Calculated properties

[DFT-PBEsol] cubic Fe3Ga (Pm-3n, cubic): computed VBM–CBM gap = 0.00 eV